DFT results

| crystal | case | theory | remark | isotropic hyperfine parameter a(⁶⁹Ga) [MHz] | dipolar hyperfine coupling T(⁶⁹Ga) (A∥ = A_iso + 2T) [MHz] |
|---|---|---|---|---|---|
| α-gallium nitride | vacancy-Sn pair (V_Ga–Sn_Ga), charge -1, spin 1/2, about C1 symmetry, nucleus: Ga with 4 N at 1.92 to 1.96 Å, 1.92 Å from the atom with the most spin, the higher in isotropic coupling's size of 2 such | HSE | the isotropic part lacks core polarization | -105 | 1.22 |